Simulation summary

formula  symmetry  case  theory  result
MoZrO₅  C2/c  Naᵢ center  r2SCAN, against HSE06's band edges  donor ionization energy 0.82 eV; min(ET − EV, EC − ET) for the deepest defect level 0.82 eV
BeP₂ (beryllium diphosphide)  C2/c  Ti_P center  r2SCAN, against HSE06's band edges  donor ionization energy 0.61 eV; min(ET − EV, EC − ET) for the deepest defect level 0.61 eV
GaMg₂SbN₄  Pmn2₁  Niᵢ center  r2SCAN, against HSE06's band edges  donor ionization energy 0.66 eV; min(ET − EV, EC − ET) for the deepest defect level 1.10 eV
LaYO2(O2)  Cm  Sb on O's site  r2SCAN, against HSE06's band edges  donor ionization energy 4.08 eV; min(ET − EV, EC − ET) for the deepest defect level 1.44 eV
rhombohedral C60 polymer (C)  R-3m  Te on C's site  r2SCAN+rVV10, against HSE06's band edges  donor ionization energy 0.60 eV; min(ET − EV, EC − ET) for the deepest defect level 0.60 eV
Al₅C₃N  P6₃/mmc  Clᵢ center  r2SCAN, against HSE06's band edges  donor ionization energy 0.49 eV; defect acceptor level above the valence band edge 1.91 eV; min(ET − EV, EC − ET) for the deepest defect level 0.49 eV
ordered In₀.₂₅Al₀.₇₅N  Cm  Fe_In center  r2SCAN, against HSE06's band edges  donor ionization energy 2.62 eV; defect acceptor level above the valence band edge 3.28 eV; min(ET − EV, EC − ET) for the deepest defect level 0.89 eV
Zn3BeSe4  P-43m  V on Zn's site  r2SCAN, against HSE06's band edges  donor ionization energy 1.56 eV; depth of the deepest V level 1.42 eV
LuBi3O6  R-3  Pb on Bi's site  r2SCAN, against HSE06's band edges  donor ionization energy 2.44 eV; min(ET − EV, EC − ET) for the deepest defect level 1.01 eV; depth of the impurity acceptor level above the top of the valence band 1.01 eV
ordered Mg₀.₂₅Hg₀.₂₅Zn₀.₅Se  I4̄2m  Clᵢ center  r2SCAN+rVV10, against HSE06's band edges  donor ionization energy 0.50 eV; defect acceptor level above the valence band edge 1.48 eV; min(ET − EV, EC − ET) for the deepest defect level 0.50 eV
monoclinic HfO2  P21/c  interstitial As  r2SCAN, against HSE06's band edges  donor ionization energy 1.49 eV; defect acceptor level above the valence band edge 4.19 eV; min(ET − EV, EC − ET) for the deepest defect level 2.43 eV
WO₃ (tungsten trioxide)  Pbcm  Zr_W center  r2SCAN, against HSE06's band edges  donor ionization energy 1.68 eV; defect acceptor level above the valence band edge 1.22 eV; min(ET − EV, EC − ET) for the deepest defect level 1.22 eV; photon energy ħω_max at the maximum of the defect emission band 0.91 eV; classical carrier capture barrier ΔEb 0.18 eV
CdAsP  I2₁2₁2₁  Znᵢ center  r2SCAN, against HSE06's band edges  donor ionization energy 0.20 eV; min(ET − EV, EC − ET) for the deepest defect level 0.20 eV
tungstenite (tungsten disulfide)  P6₃/mmc  Ru_W center  r2SCAN+rVV10, against HSE06's band edges  donor ionization energy 1.09 eV; defect acceptor level above the valence band edge 1.36 eV; min(ET − EV, EC − ET) for the deepest defect level 0.48 eV
Te₃SeO₈  P1̄  Fe_Se center  r2SCAN+rVV10, against HSE06's band edges  donor ionization energy 2.77 eV; defect acceptor level above the valence band edge 1.22 eV; min(ET − EV, EC − ET) for the deepest defect level 1.22 eV
Mo₂LaSbO₉  C2/c  Sn_Sb center  r2SCAN, against HSE06's band edges  donor ionization energy 2.54 eV; min(ET − EV, EC − ET) for the deepest defect level 1.78 eV; depth of the impurity acceptor level above the top of the valence band 1.78 eV